a free-standing HfO2 slab (parent phase: antipolar orthorhombic Pbca, orientation: (011), cation layers: 8) (indices for (a, b, c) = (10.0, 5.2, 5.0) Å, 6 H2O(ads) per 72 Å² on each side) was studied in one-shot HSE06 on r2SCAN+rVV10 orbitals and geometries (remark: not checked against measurements; some molecules are loosely bound and turn easily; sensitive to the arrangement of H; the k-mesh can miss a band edge), where its ionisation energy (mean of both faces) equals 6.92 eV, its Eea averaged over the two sides equals 0.80 eV and its calculated band-gap energy (counting any surface states) equals 6.12 eV.

Within PBE0-D3(BJ)//ωB97X-D3(BJ), GeH3CH3 + Al(CH3)3 → GeH2(CH3)2 + AlH(CH3)2 (gas-phase ligand exchange) (remark: not checked against measurements) is found to have a ΔrH(298 K) of 14.6 kJ/mol.

The reaction O-H* + Sn(NMe2)4 → O-Sn(NMe2)3* + HNMe2 (first ligand exchange) on β-Ga2O3(010) with 5.8 terminal (μ1) OH and 5.8 bridging OH per nm² (periodic cell with a 1.37 nm² cross section) was studied in HSE06-D3(BJ)//r2SCAN+rVV10 (remark: not checked against measurements), where its reactant adsorption energy (negative if bound) equals -1.45 eV, its energy of the separated products relative to the separated reactants equals -1.24 eV, its net energy change from isolated reactants to isolated products at the most favorable site examined equals -2.12 eV, its reaction energy ΔE from non-interacting reactants to adsorbed products, desorption not included equals -1.65 eV and its energy required to desorb the gaseous product equals 0.40 eV.

Os on Zr's site in monoclinic ZrO2 in P21/c (charge 0, spin 1, about C1 symmetry, nucleus: O with 1 Os at 1.92 Å and 2 Zr at 2.08 to 2.22 Å, 1.92 Å from the atom with the most spin) was studied in HSE06, where its spin-up minus spin-down p occupation in the atom's PAW sphere equals 0.097 electrons.

Mg,Nb-codoped polar orthorhombic Hf0.5Zr0.5O2 (Pca2₁) with 6.25% Mg and 12.5% Nb on the cation sites (no applied stress, one quasirandom Hf13Zr13Nb4Mg2O64 supercell, single-domain homogeneous reversal, Pbcm-mediated, O crossing from one side of the cation planes to the other) was studied in PBEsol (remark: the same calculation in r2SCAN+rVV10 missed its lab check; real films switch at far lower fields), where its forward intrinsic coercive field (maximum-slope estimate from the switching path) equals 15.6 MV/cm and its intrinsic coercive field from the maximum slope of the switching path, backward equals 17.1 MV/cm.

Within r2SCAN+rVV10, Al/H co-substituted tetragonal Hf0.5Zr0.5O2 of space group P42/nmc, with Al on 3.12% of cation sites and H on 1.56% of anion sites (σ = 0, single SQS configuration, Zr16Hf15AlO63H) (remark: the cell is held, and may deform if free) is found to have an effective frequency of the polar lattice vibrations of 194 1/cm.

an antiparallel bilayer of GaSe-type InS on ZrSe2 with its upper layer shifted 5/6 of the cell's long diagonal from AbC CbbC stacking (stacking written bottom first, anion sites capitalized, strained to a common cell, AbC AccA stacking sits at 1/3) was studied in r2SCAN+rVV10 (remark: not checked against measurements), where its energy relative to AbC AccA stacking equals 52.59 meV per unit cell, its interlayer separation measured between the facing planes of atoms equals 3.452 Å and its potential step ΔV (upper minus lower vacuum) equals 44.1 mV.

The germanium-sulfur pair (Ge_{Si}–S_{O}) in alpha-quartz silica in P3_221, #154 (ground-state configuration in each charge state) was studied in DD-r2SCAN (remark: the supercell may bias an open shell's anisotropy; not checked against measurements), where its lowest diagonal component of the elastic dipole tensor in its principal axes, for charge state +1 and a Fermi level at the valence band edge (positive if it swells the crystal) equals -0.1 eV, its intermediate principal value of the force dipole tensor (elastic dipole, positive for dilation of the crystal) in the +1 charge state, EF at the valence band top equals 2.3 eV and its maximum principal elastic dipole, charge +1, EF − E_VBM = 0 (positive for expansion) equals 7.9 eV.